Computed values

* tetragonal La₃Mg (space group P4/mmm, No. 123): r²SCAN largest atomic moment 0.25 μB, magnetisation 0.00 T, size of the spin polarisation at Fermi level 0.00 %
* Fe2CoP6 (space group P2/m): r²SCAN (remark: the magnetic order is undecided) largest atomic moment 0.77 μB, magnetisation 0.06 T, size of the spin polarisation at Fermi level 34 %, lead of parallel spins over the best other order -6.7 meV per magnetic atom
* monoclinic MnO₆Rb₆Tl (space group P2₁, No. 4): r2SCAN+U (remark: the magnetic order is undecided) largest atomic moment 3.14 μB, magnetisation 0.00 T, lead of parallel spins over the best other order -0.2 meV per magnetic atom
* tetragonal Sc₂Te₂Zr (space group I4/mmm, No. 139): r²SCAN (remark: the magnetic order is undecided) largest atomic moment 0.20 μB, magnetisation 0.07 T, size of the spin polarisation at Fermi level 7 %, lead of parallel spins over the best other order 0.0 meV per magnetic atom